Calculated properties

Compound	Symmetry	Functional	Result
ScVPt	F-43m	GGA-PBE	crystal density 7.95 g cm⁻³; energy relative to the most stable decomposition products 500 meV atom⁻¹; atomization energy per atom 5.33 eV/atom; density of states at the Fermi level 0.99 per eV per atom
monoclinic SiH	P2<sub>1</sub>/m	r²SCAN+rVV10	crystal density 1.70 g cm⁻³; atomization energy per atom 3.53 eV/atom
monoclinic Ga<sub>3</sub>Al	Cm	r²SCAN+rVV10	crystal density 5.14 g cm⁻³; energy relative to the most stable decomposition products 32 meV atom⁻¹; atomization energy per atom 3.18 eV/atom; density of states at the Fermi level 0.13 per eV per atom
CaZrF6	P-1	r²SCAN	crystal density 4.07 g cm⁻³; energy relative to the most stable decomposition products 11 meV atom⁻¹; atomization energy per atom 5.77 eV/atom
tetragonal BaZn<sub>2</sub>GeSi	I4mm	r²SCAN	crystal density 5.84 g cm⁻³; energy relative to the most stable decomposition products 2 meV atom⁻¹; atomization energy per atom 3.10 eV/atom; density of states at the Fermi level 0.16 per eV per atom
hexagonal BaPtBi	P6<sub>3</sub>/mmc	r²SCAN	crystal density 9.55 g cm⁻³; energy relative to the most stable decomposition products -8 meV atom⁻¹; atomization energy per atom 4.22 eV/atom; density of states at the Fermi level 0.72 per eV per atom
rhombohedral CaMgSn<sub>2</sub>O<sub>6</sub>	R-3	r²SCAN	crystal density 5.36 g cm⁻³; energy relative to the most stable decomposition products 25 meV atom⁻¹; atomization energy per atom 5.10 eV/atom
hexagonal BaCdSn	P-62m	r²SCAN	crystal density 6.27 g cm⁻³; energy relative to the most stable decomposition products 92 meV atom⁻¹; atomization energy per atom 2.70 eV/atom; density of states at the Fermi level 0.14 per eV per atom